Relaxed structures from a DFT study of Mn substituting for Si at the coincidence interface of C54 TiSi2(001) with Ti-terminated TiN(111)

They can include metastable forms and reference structures, such as a clean host or a free molecule. Learned potentials proposed many of the starting structures, and made any amorphous part.

A slab (MnN57Si83Ti118, net moment 7.2 μB), relaxed in r2SCAN with the first 59 atoms held:
259
Lattice="11.873 4.1324 0 2.3153 12.3972 0 0 0 33.44" pbc="T T F"
N 5.993 2.881 12.629
N 10.833 10.036 12.637
N 9.554 12.662 12.638
N 11.152 15.067 12.637
N 1.489 0.721 12.671
N 3.136 3.07 12.661
N 10.489 5.062 12.72
N 7.623 5.269 12.656
N 4.684 5.479 12.679
N 1.853 5.725 12.714
N 12.097 7.457 12.729
N 9.222 7.666 12.7
N 6.315 7.886 12.724
N 3.45 8.088 12.681
N 7.937 10.29 12.687
N 5.061 10.464 12.736
N 2.166 10.709 12.698
N 12.441 12.46 12.67
N 6.671 12.865 12.661
Ti 6.109 4.567 13.722
Ti 10.93 11.698 13.731
Ti 4.564 2.109 13.843
Ti 7.717 6.919 13.849
Ti 9.324 9.356 13.83
Ti 5.141 12.143 13.834
Ti 1.655 2.391 13.873
Ti 8.968 4.285 13.901
Ti 3.227 4.673 13.916
Ti 4.81 7.104 13.888
Ti 1.941 7.447 13.91
Ti 12.232 9.164 13.885
Ti 3.497 9.743 13.884
Ti 8.077 11.992 13.892
Ti 2.341 12.381 13.874
Ti 12.467 14.15 13.855
Ti 9.672 14.332 13.866
Ti 10.572 6.721 13.986
Ti 6.492 9.552 13.988
Si 6.182 6.657 16.047
Si 10.833 9.557 16.049
Si 13.532 13.508 16.039
Si 8.488 13.602 16.032
Si 1.203 1.204 16.094
Si 3.486 2.709 16.054
Si 8.522 5.519 16.061
Si 8.543 10.79 16.062
Si 3.856 11.013 16.078
Si 10.798 15.091 16.07
Ti 6.071 3.892 16.218
Si 3.765 5.577 16.19
Si 1.316 6.602 16.196
Ti 10.915 12.4 16.217
Ti 1.279 3.96 16.28
Ti 10.782 3.991 16.3
Ti 3.899 8.213 16.301
Ti 8.494 8.15 16.286
Ti 6.212 12.269 16.264
Si 6.184 9.599 16.443
Si 10.831 6.714 16.457
Ti 4.488 2.155 6.504
Ti 1.608 2.373 6.51
Ti 8.991 4.333 6.506
Ti 6.106 4.551 6.503
Ti 3.222 4.767 6.506
Ti 10.603 6.722 6.513
Ti 7.722 6.941 6.51
Ti 4.84 7.161 6.512
Ti 1.958 7.377 6.51
Ti 12.215 9.114 6.51
Ti 9.335 9.328 6.511
Ti 6.455 9.549 6.514
Ti 3.575 9.77 6.515
Ti 10.95 11.723 6.502
Ti 8.069 11.939 6.505
Ti 5.189 12.158 6.512
Ti 2.312 12.38 6.511
Ti 12.569 14.12 6.505
Ti 9.687 14.336 6.498
N 2.988 1.429 7.669
N 7.487 3.607 7.662
N 4.602 3.824 7.662
N 1.723 4.041 7.67
N 11.983 5.781 7.675
N 9.105 5.998 7.674
N 6.219 6.217 7.67
N 3.337 6.436 7.67
N 10.717 8.387 7.674
N 7.835 8.604 7.674
N 4.955 8.823 7.676
N 2.077 9.044 7.672
N 12.332 10.782 7.668
N 9.449 10.995 7.666
N 6.569 11.213 7.671
N 3.691 11.435 7.677
N 11.066 13.393 7.661
N 8.183 13.608 7.662
N 12.685 15.787 7.67
Ti 1.488 0.704 8.904
Ti 5.984 2.88 8.883
Ti 3.102 3.097 8.897
Ti 10.485 5.057 8.91
Ti 7.602 5.276 8.893
Ti 4.717 5.49 8.892
Ti 1.841 5.707 8.904
Ti 12.099 7.447 8.909
Ti 9.216 7.665 8.908
Ti 6.334 7.882 8.91
Ti 3.455 8.1 8.91
Ti 10.832 10.054 8.895
Ti 7.947 10.27 8.903
Ti 5.069 10.488 8.909
Ti 2.19 10.711 8.903
Ti 12.447 12.45 8.89
Ti 9.564 12.664 8.885
Ti 6.682 12.879 8.895
Ti 11.183 15.062 8.893
N 4.486 2.15 10.164
N 1.604 2.374 10.187
N 8.989 4.336 10.173
N 6.1 4.553 10.16
N 3.214 4.766 10.177
N 10.604 6.72 10.19
N 7.723 6.94 10.186
N 4.831 7.161 10.184
N 1.955 7.378 10.178
N 12.216 9.111 10.184
N 9.331 9.321 10.183
N 6.448 9.542 10.194
N 3.571 9.765 10.191
N 10.947 11.72 10.165
N 8.058 11.936 10.171
N 5.184 12.152 10.183
N 12.565 14.125 10.172
N 9.678 14.332 10.156
N 14.18 16.515 10.19
Ti 7.493 3.609 11.425
Ti 4.593 3.826 11.432
Ti 6.208 6.224 11.443
Ti 12.336 10.777 11.444
Ti 9.438 10.984 11.431
Ti 11.062 13.397 11.428
Ti 8.186 13.605 11.437
Ti 2.983 1.427 11.451
Ti 1.724 4.044 11.482
Ti 11.985 5.787 11.489
Ti 9.107 5.996 11.475
Ti 3.337 6.426 11.472
Ti 10.722 8.378 11.472
Ti 7.82 8.6 11.484
Ti 4.952 8.828 11.498
Ti 2.057 9.044 11.457
Ti 6.563 11.204 11.478
Ti 3.681 11.436 11.461
Ti 12.684 15.79 11.473
Ti 4.931 1.945 18.235
Ti 12.071 14.346 18.238
Si 2.592 3.35 18.344
Si 7.369 3.345 18.292
Si 4.871 4.678 18.316
Ti 7.31 6.075 18.319
Si 2.543 8.798 18.338
Ti 9.696 10.208 18.308
Si 2.581 11.591 18.327
Si 12.119 11.608 18.308
Si 4.857 12.966 18.311
Si 9.623 12.953 18.287
Si 9.639 4.722 18.386
Ti 2.557 6.072 18.39
Ti 12.089 6.053 18.429
Si 4.993 7.458 18.402
Si 9.685 7.468 18.43
Si 7.316 8.813 18.421
Si 12.009 8.81 18.394
Ti 4.906 10.235 18.409
Si 7.358 11.564 18.359
Si 9.727 11.626 20.439
Si 7.244 12.97 20.44
Si 12.001 12.976 20.443
Ti 9.651 14.348 20.442
Si 0.166 0.519 20.526
Ti 2.581 1.943 20.498
Si 5.01 3.313 20.467
Si 2.537 4.677 20.504
Si 7.271 4.663 20.468
Ti 4.938 6.051 20.492
Ti 9.694 6.064 20.533
Si 7.337 7.446 20.507
Si 2.586 7.472 20.491
Si 12.094 7.473 20.517
Si 4.905 8.811 20.501
Si 9.659 8.84 20.505
Ti 2.543 10.208 20.483
Ti 7.307 10.224 20.512
Ti 12.068 10.229 20.483
Si 4.959 11.635 20.511
Si 12.068 15.72 20.459
Si 1.351 2.622 22.63
Ti 3.757 3.994 22.62
Ti 8.524 4.014 22.597
Si 1.394 5.385 22.621
Si 6.16 5.378 22.617
Si 8.463 6.748 22.621
Si 3.708 6.752 22.588
Ti 6.117 8.139 22.622
Ti 10.863 8.132 22.628
Si 3.762 9.531 22.596
Si 8.515 9.535 22.614
Si 6.066 10.886 22.63
Si 10.82 10.886 22.577
Ti 3.732 12.281 22.644
Ti 8.485 12.268 22.555
Ti 13.22 12.282 22.6
Si 6.174 13.655 22.642
Si 10.832 13.671 22.588
Si 13.188 15.031 22.628
Si 6.13 2.574 22.658
Si 10.943 5.39 22.655
Si 3.713 5.412 24.729
Si 8.501 5.397 24.74
Si 1.312 6.754 24.74
Ti 3.732 8.137 24.712
Ti 8.482 8.144 24.741
Si 10.859 9.565 24.733
Si 3.724 10.846 24.737
Si 8.474 10.947 24.732
Ti 10.895 12.268 24.715
Si 13.281 13.651 24.746
Si 10.809 14.98 24.701
Si 1.411 1.291 24.768
Si 3.835 2.583 24.784
Ti 1.354 4.006 24.796
Ti 10.894 4.005 24.843
Ti 6.126 4.057 24.809
Si 6.053 6.763 24.758
Si 10.806 6.762 24.775
Si 6.192 9.531 24.762
Ti 6.029 12.246 24.804
Mn 8.481 13.655 24.927
Si 7.423 3.008 26.836
Si 11.877 8.863 26.848
Si 7.532 11.761 26.836
Si 2.689 3.282 26.866
Si 9.465 4.73 26.873
Si 4.73 4.83 26.863
Ti 7.204 5.989 26.863
Ti 2.493 6.11 26.885
Ti 12.014 6.088 26.869
Si 9.621 7.398 26.92
Si 4.892 7.542 26.913
Si 7.286 8.66 26.938
Si 2.625 8.814 26.906
Ti 9.611 10.155 26.903
Ti 5.03 10.253 26.862
Si 2.727 11.448 26.887
Si 12.042 11.574 26.871
Si 4.716 13.034 26.916
Ti 12.107 14.354 26.858
Si 9.82 12.848 27.04
Ti 4.96 2.024 27.066

A slab (MnN57Si83Ti118, net moment 7.2 μB), relaxed in r2SCAN with the first 59 atoms held:
259
Lattice="11.873 4.1324 0 2.3153 12.3972 0 0 0 33.44" pbc="T T F"
N 5.993 2.881 12.629
N 10.833 10.036 12.637
N 9.554 12.662 12.638
N 11.152 15.067 12.637
N 1.489 0.721 12.671
N 3.136 3.07 12.661
N 10.489 5.062 12.72
N 7.623 5.269 12.656
N 4.684 5.479 12.679
N 1.853 5.725 12.714
N 12.097 7.457 12.729
N 9.222 7.666 12.7
N 6.315 7.886 12.724
N 3.45 8.088 12.681
N 7.937 10.29 12.687
N 5.061 10.464 12.736
N 2.166 10.709 12.698
N 12.441 12.46 12.67
N 6.671 12.865 12.661
Ti 6.109 4.567 13.722
Ti 10.93 11.698 13.731
Ti 4.564 2.109 13.843
Ti 7.717 6.919 13.849
Ti 9.324 9.356 13.83
Ti 5.141 12.143 13.834
Ti 1.655 2.391 13.873
Ti 8.968 4.285 13.901
Ti 3.227 4.673 13.916
Ti 4.81 7.104 13.888
Ti 1.941 7.447 13.91
Ti 12.232 9.164 13.885
Ti 3.497 9.743 13.884
Ti 8.077 11.992 13.892
Ti 2.341 12.381 13.874
Ti 12.467 14.15 13.855
Ti 9.672 14.332 13.866
Ti 10.572 6.721 13.986
Ti 6.492 9.552 13.988
Si 6.182 6.657 16.047
Si 10.833 9.557 16.049
Si 13.532 13.508 16.039
Si 8.488 13.602 16.032
Si 1.203 1.204 16.094
Si 3.486 2.709 16.054
Si 8.522 5.519 16.061
Si 8.543 10.79 16.062
Si 3.856 11.013 16.078
Si 10.798 15.091 16.07
Ti 6.071 3.892 16.218
Si 3.765 5.577 16.19
Si 1.316 6.602 16.196
Ti 10.915 12.4 16.217
Ti 1.279 3.96 16.28
Ti 10.782 3.991 16.3
Ti 3.899 8.213 16.301
Ti 8.494 8.15 16.286
Ti 6.212 12.269 16.264
Si 6.184 9.599 16.443
Si 10.831 6.714 16.457
Ti 4.488 2.155 6.504
Ti 1.608 2.373 6.51
Ti 8.991 4.333 6.506
Ti 6.106 4.551 6.503
Ti 3.222 4.767 6.507
Ti 10.603 6.722 6.513
Ti 7.722 6.941 6.51
Ti 4.84 7.161 6.512
Ti 1.958 7.377 6.51
Ti 12.215 9.114 6.511
Ti 9.335 9.328 6.511
Ti 6.455 9.548 6.514
Ti 3.575 9.77 6.515
Ti 10.95 11.723 6.502
Ti 8.069 11.939 6.505
Ti 5.189 12.158 6.512
Ti 2.312 12.38 6.511
Ti 12.569 14.12 6.505
Ti 9.687 14.336 6.499
N 2.988 1.429 7.669
N 7.487 3.607 7.662
N 4.602 3.824 7.663
N 1.723 4.041 7.671
N 11.983 5.781 7.675
N 9.105 5.998 7.674
N 6.219 6.217 7.67
N 3.337 6.436 7.67
N 10.717 8.386 7.674
N 7.835 8.604 7.674
N 4.955 8.823 7.676
N 2.077 9.044 7.672
N 12.332 10.782 7.669
N 9.449 10.995 7.667
N 6.569 11.213 7.671
N 3.691 11.435 7.677
N 11.066 13.393 7.661
N 8.183 13.608 7.662
N 12.685 15.787 7.67
Ti 1.488 0.704 8.904
Ti 5.984 2.88 8.884
Ti 3.102 3.097 8.897
Ti 10.485 5.057 8.91
Ti 7.602 5.276 8.893
Ti 4.717 5.49 8.892
Ti 1.841 5.707 8.904
Ti 12.099 7.447 8.909
Ti 9.216 7.665 8.908
Ti 6.334 7.882 8.91
Ti 3.455 8.1 8.91
Ti 10.832 10.054 8.895
Ti 7.947 10.27 8.903
Ti 5.069 10.488 8.909
Ti 2.19 10.711 8.903
Ti 12.447 12.45 8.89
Ti 9.564 12.664 8.885
Ti 6.682 12.879 8.895
Ti 11.183 15.062 8.893
N 4.486 2.15 10.164
N 1.604 2.374 10.187
N 8.989 4.336 10.173
N 6.1 4.553 10.16
N 3.214 4.766 10.177
N 10.604 6.72 10.19
N 7.723 6.94 10.186
N 4.831 7.161 10.185
N 1.955 7.378 10.178
N 12.216 9.111 10.184
N 9.33 9.321 10.183
N 6.448 9.542 10.194
N 3.571 9.765 10.191
N 10.947 11.72 10.165
N 8.058 11.936 10.171
N 5.184 12.152 10.183
N 12.565 14.125 10.172
N 9.678 14.332 10.156
N 14.18 16.515 10.19
Ti 7.493 3.609 11.426
Ti 4.593 3.826 11.432
Ti 6.208 6.224 11.443
Ti 12.336 10.777 11.444
Ti 9.438 10.984 11.431
Ti 11.062 13.397 11.429
Ti 8.186 13.605 11.437
Ti 2.983 1.427 11.451
Ti 1.724 4.044 11.482
Ti 11.985 5.787 11.489
Ti 9.107 5.997 11.475
Ti 3.337 6.426 11.472
Ti 10.722 8.378 11.473
Ti 7.82 8.6 11.484
Ti 4.952 8.828 11.498
Ti 2.057 9.044 11.457
Ti 6.563 11.204 11.478
Ti 3.681 11.435 11.461
Ti 12.684 15.79 11.473
Ti 4.931 1.941 18.238
Ti 12.07 14.343 18.233
Si 7.368 3.344 18.289
Si 2.592 3.353 18.34
Si 4.872 4.686 18.311
Ti 7.311 6.075 18.316
Si 2.539 8.795 18.339
Ti 9.693 10.207 18.314
Si 2.579 11.59 18.327
Si 12.117 11.599 18.305
Si 9.621 12.948 18.286
Si 4.857 12.963 18.309
Si 9.64 4.725 18.381
Ti 2.557 6.071 18.39
Ti 12.092 6.055 18.428
Si 4.994 7.459 18.406
Si 9.687 7.471 18.431
Si 7.315 8.812 18.421
Si 12.009 8.807 18.399
Ti 4.901 10.23 18.409
Si 7.353 11.561 18.363
Si 4.989 3.321 20.442
Si 7.239 12.962 20.447
Si 12.005 12.967 20.426
Ti 9.648 14.345 20.436
Si 12.067 15.717 20.445
Si 0.168 0.519 20.522
Ti 2.569 1.947 20.488
Si 2.533 4.678 20.508
Si 7.274 4.664 20.462
Ti 4.937 6.052 20.499
Ti 9.695 6.064 20.531
Si 7.34 7.443 20.505
Si 2.593 7.468 20.494
Si 12.104 7.473 20.526
Si 4.903 8.81 20.507
Si 9.658 8.839 20.513
Ti 2.551 10.203 20.484
Ti 7.31 10.214 20.515
Ti 12.066 10.229 20.487
Si 4.955 11.633 20.505
Si 9.719 11.626 20.452
Si 10.876 13.668 22.547
Si 6.114 2.618 22.597
Ti 3.769 4.001 22.616
Ti 8.528 4.012 22.586
Si 1.405 5.39 22.634
Si 6.174 5.377 22.608
Si 10.944 5.393 22.638
Si 3.707 6.761 22.611
Si 8.473 6.759 22.625
Ti 6.121 8.132 22.617
Ti 10.873 8.137 22.633
Si 3.761 9.525 22.629
Si 8.519 9.532 22.64
Si 6.063 10.884 22.608
Si 10.82 10.883 22.576
Ti 3.73 12.276 22.642
Ti 8.471 12.275 22.594
Ti 13.218 12.28 22.588
Si 6.126 13.668 22.598
Si 13.193 15.038 22.602
Si 1.363 2.605 22.674
Si 3.764 5.416 24.729
Si 8.538 5.388 24.724
Si 6.101 6.737 24.732
Si 1.301 6.786 24.738
Si 6.131 9.539 24.73
Si 10.852 9.565 24.733
Ti 6.113 12.271 24.729
Ti 10.845 12.28 24.686
Si 8.532 13.655 24.733
Si 13.24 13.672 24.707
Si 10.841 14.997 24.692
Si 1.478 1.217 24.831
Si 3.773 2.598 24.769
Ti 1.389 4.035 24.842
Ti 6.14 4.009 24.789
Ti 10.915 4.001 24.804
Si 10.891 6.753 24.762
Ti 3.731 8.128 24.787
Ti 8.502 8.136 24.787
Si 3.721 10.889 24.784
Si 8.407 10.914 24.779
Si 7.525 3.275 26.808
Si 9.588 4.763 26.844
Ti 2.495 6.094 26.825
Ti 7.323 6.061 26.848
Si 2.401 8.908 26.827
Si 7.197 8.877 26.829
Ti 12.069 14.381 26.848
Ti 5.123 2.026 26.877
Si 2.723 3.093 26.928
Si 4.714 4.739 26.873
Ti 12.099 6.103 26.88
Si 5.06 7.34 26.859
Si 9.821 7.415 26.883
Si 11.881 8.968 26.858
Ti 4.907 10.086 26.892
Ti 9.608 10.223 26.881
Si 2.808 11.67 26.922
Si 7.239 11.664 26.949
Si 12.011 11.667 26.882
Si 9.695 12.903 26.861
Mn 5.005 12.947 27.124

A slab (MnN57Si83Ti118, net moment 3.5 μB), relaxed in r2SCAN with the first 59 atoms held:
259
Lattice="11.873 4.1324 0 2.3153 12.3972 0 0 0 33.44" pbc="T T F"
N 5.993 2.881 12.629
N 10.833 10.036 12.637
N 9.554 12.662 12.638
N 11.152 15.067 12.637
N 1.489 0.721 12.671
N 3.136 3.07 12.661
N 10.489 5.062 12.72
N 7.623 5.269 12.656
N 4.684 5.479 12.679
N 1.853 5.725 12.714
N 12.097 7.457 12.729
N 9.222 7.666 12.7
N 6.315 7.886 12.724
N 3.45 8.088 12.681
N 7.937 10.29 12.687
N 5.061 10.464 12.736
N 2.166 10.709 12.698
N 12.441 12.46 12.67
N 6.671 12.865 12.661
Ti 6.109 4.567 13.722
Ti 10.93 11.698 13.731
Ti 4.564 2.109 13.843
Ti 7.717 6.919 13.849
Ti 9.324 9.356 13.83
Ti 5.141 12.143 13.834
Ti 1.655 2.391 13.873
Ti 8.968 4.285 13.901
Ti 3.227 4.673 13.916
Ti 4.81 7.104 13.888
Ti 1.941 7.447 13.91
Ti 12.232 9.164 13.885
Ti 3.497 9.743 13.884
Ti 8.077 11.992 13.892
Ti 2.341 12.381 13.874
Ti 12.467 14.15 13.855
Ti 9.672 14.332 13.866
Ti 10.572 6.721 13.986
Ti 6.492 9.552 13.988
Si 6.182 6.657 16.047
Si 10.833 9.557 16.049
Si 13.532 13.508 16.039
Si 8.488 13.602 16.032
Si 1.203 1.204 16.094
Si 3.486 2.709 16.054
Si 8.522 5.519 16.061
Si 8.543 10.79 16.062
Si 3.856 11.013 16.078
Si 10.798 15.091 16.07
Ti 6.071 3.892 16.218
Si 3.765 5.577 16.19
Si 1.316 6.602 16.196
Ti 10.915 12.4 16.217
Ti 1.279 3.96 16.28
Ti 10.782 3.991 16.3
Ti 3.899 8.213 16.301
Ti 8.494 8.15 16.286
Ti 6.212 12.269 16.264
Si 6.184 9.599 16.443
Si 10.831 6.714 16.457
Mn 9.573 12.665 4.37
Ti 4.507 2.141 6.487
Ti 1.609 2.373 6.507
Ti 8.988 4.328 6.501
Ti 6.107 4.546 6.497
Ti 3.222 4.765 6.503
Ti 10.602 6.722 6.509
Ti 7.724 6.941 6.507
Ti 4.84 7.16 6.51
Ti 1.953 7.378 6.504
Ti 12.212 9.117 6.506
Ti 9.336 9.351 6.494
Ti 6.458 9.552 6.508
Ti 3.573 9.771 6.511
Ti 10.942 11.729 6.529
Ti 8.079 11.943 6.53
Ti 5.193 12.158 6.507
Ti 2.311 12.378 6.508
Ti 12.547 14.109 6.487
Ti 9.686 14.326 6.524
N 2.991 1.431 7.66
N 7.488 3.617 7.667
N 4.602 3.82 7.655
N 1.722 4.041 7.666
N 11.983 5.781 7.67
N 9.105 5.997 7.669
N 6.22 6.216 7.665
N 3.336 6.435 7.665
N 10.714 8.388 7.666
N 7.838 8.605 7.666
N 4.955 8.824 7.67
N 2.074 9.046 7.664
N 12.34 10.776 7.673
N 9.449 10.991 7.688
N 6.561 11.209 7.675
N 3.692 11.435 7.672
N 11.069 13.394 7.683
N 8.18 13.609 7.683
N 12.685 15.784 7.661
Ti 1.487 0.703 8.9
Ti 5.984 2.885 8.887
Ti 3.104 3.095 8.893
Ti 10.485 5.058 8.906
Ti 7.602 5.28 8.891
Ti 4.719 5.49 8.889
Ti 1.844 5.704 8.902
Ti 12.1 7.446 8.905
Ti 9.217 7.667 8.903
Ti 6.333 7.883 8.907
Ti 3.454 8.098 8.906
Ti 10.836 10.05 8.899
Ti 7.943 10.267 8.907
Ti 5.066 10.486 8.907
Ti 2.187 10.71 8.898
Ti 12.451 12.448 8.894
Ti 9.564 12.664 8.909
Ti 6.677 12.878 8.899
Ti 11.185 15.067 8.897
N 4.485 2.151 10.163
N 1.604 2.374 10.184
N 8.989 4.339 10.173
N 6.1 4.556 10.16
N 3.216 4.764 10.175
N 10.604 6.72 10.186
N 7.723 6.942 10.184
N 4.831 7.16 10.181
N 1.957 7.377 10.178
N 12.218 9.108 10.184
N 9.331 9.32 10.182
N 6.446 9.54 10.194
N 3.568 9.764 10.189
N 10.95 11.718 10.171
N 8.055 11.935 10.177
N 5.181 12.152 10.182
N 12.566 14.125 10.172
N 9.678 14.336 10.162
N 14.179 16.514 10.186
Ti 2.982 1.428 11.45
Ti 7.493 3.61 11.426
Ti 4.592 3.826 11.431
Ti 6.207 6.224 11.441
Ti 12.337 10.777 11.444
Ti 9.438 10.983 11.433
Ti 11.063 13.397 11.431
Ti 8.185 13.605 11.439
Ti 1.724 4.044 11.481
Ti 11.985 5.787 11.487
Ti 9.107 5.997 11.473
Ti 3.338 6.426 11.471
Ti 10.722 8.377 11.472
Ti 7.82 8.599 11.483
Ti 4.952 8.828 11.497
Ti 2.057 9.044 11.457
Ti 6.562 11.203 11.478
Ti 3.68 11.435 11.46
Ti 12.685 15.79 11.472
Ti 4.931 1.939 18.236
Ti 12.071 14.344 18.236
Si 2.59 3.35 18.339
Si 7.368 3.343 18.294
Si 4.873 4.684 18.308
Ti 7.312 6.077 18.322
Si 2.541 8.795 18.336
Ti 9.694 10.208 18.313
Si 2.579 11.59 18.322
Si 12.118 11.602 18.307
Si 9.622 12.949 18.291
Si 4.855 12.961 18.309
Si 9.639 4.723 18.383
Ti 2.559 6.072 18.386
Ti 12.091 6.055 18.424
Si 4.994 7.46 18.404
Si 9.687 7.474 18.433
Si 7.315 8.815 18.425
Si 12.009 8.811 18.395
Ti 4.903 10.23 18.41
Si 7.356 11.56 18.363
Si 4.996 3.316 20.438
Si 7.241 12.962 20.447
Si 12.009 12.967 20.435
Ti 9.654 14.343 20.448
Si 0.168 0.52 20.514
Ti 2.574 1.944 20.489
Si 2.532 4.681 20.495
Si 7.269 4.665 20.469
Ti 4.937 6.047 20.491
Ti 9.686 6.066 20.53
Si 2.591 7.47 20.487
Si 7.333 7.453 20.517
Si 12.092 7.473 20.514
Si 4.91 8.807 20.509
Si 9.649 8.842 20.515
Ti 2.551 10.206 20.475
Ti 7.309 10.22 20.522
Ti 12.063 10.228 20.489
Si 4.962 11.63 20.509
Si 9.726 11.621 20.456
Si 12.071 15.717 20.45
Si 1.356 2.624 22.631
Si 6.115 2.618 22.604
Ti 3.765 3.997 22.592
Ti 8.526 4.01 22.587
Si 1.4 5.38 22.618
Si 6.17 5.391 22.623
Si 10.934 5.386 22.628
Si 3.717 6.755 22.586
Si 8.467 6.762 22.635
Ti 10.869 8.143 22.626
Ti 6.12 8.152 22.648
Si 3.767 9.542 22.601
Si 6.074 10.903 22.64
Si 10.826 10.895 22.596
Ti 3.727 12.278 22.633
Ti 8.477 12.282 22.582
Ti 13.234 12.279 22.596
Si 6.135 13.651 22.618
Si 10.884 13.659 22.573
Si 13.19 15.014 22.605
Si 8.523 9.552 22.659
Si 3.756 2.632 24.722
Si 3.742 5.407 24.71
Si 8.511 5.384 24.732
Si 10.843 6.75 24.75
Si 1.325 6.753 24.729
Ti 3.743 8.132 24.713
Si 10.823 9.566 24.733
Si 3.732 10.865 24.747
Si 8.43 10.921 24.744
Ti 10.878 12.294 24.745
Si 13.297 13.64 24.743
Si 10.873 15.006 24.691
Si 1.432 1.245 24.766
Ti 1.343 4.013 24.812
Ti 6.143 4 24.799
Ti 10.907 4.003 24.785
Si 6.054 6.742 24.755
Ti 8.472 8.114 24.802
Si 6.173 9.568 24.818
Ti 6.125 12.285 24.807
Si 8.518 13.623 24.76
Ti 4.978 1.975 26.828
Si 7.501 3.09 26.81
Si 2.703 3.247 26.839
Si 4.755 4.751 26.837
Ti 7.25 6.025 26.841
Ti 12.087 6.097 26.849
Ti 9.538 10.219 26.842
Si 2.67 11.568 26.842
Si 12.165 11.617 26.849
Ti 12.103 14.341 26.84
Si 9.531 4.73 26.856
Ti 2.512 6.046 26.862
Si 9.789 7.359 26.881
Si 4.939 7.483 26.885
Si 2.595 8.774 26.889
Si 7.183 8.832 26.947
Si 11.822 8.967 26.876
Ti 4.899 10.188 26.906
Si 9.491 12.868 26.877
Si 4.819 12.996 26.879
